Simulation summary

At the r2SCAN+rVV10 shifted to the HSE06 gap level, LaY3Te6 [P2_1/m] shows a calculated blueshift of the absorption onset from the bandgap of 0.63 eV, a direct optical absorption onset E_onset at 10 μm⁻¹ of 2.43 eV, a direct-transition absorption coefficient α(589 nm) of 5.4 per μm and an ideal solar cell efficiency η (thickness L = 0.5 μm, direct absorption) of 16.6 %.
At the r2SCAN+U+rVV10 shifted to the HSE06 gap level, HgTiVI6 [P312] shows a calculated blueshift of the absorption onset from the bandgap of 0.44 eV, a direct optical absorption onset E_onset at 10 μm⁻¹ of 1.12 eV, a direct-transition absorption coefficient α(589 nm) of 12 per μm and an ideal solar cell efficiency η (thickness L = 0.5 μm, direct absorption) of 13.8 %.